Calculated properties

trigonal ReTe₂ in P3̄m1 by rev-vdW-DF2 → volume 25 Å³/atom
hexagonal CdSnS₂ in P6̄m2 by LDA → volume 28 Å³/atom